- orthorhombic Ta2NbWCo2 [#42]: r2SCAN V/N 15.0 Å³ per atom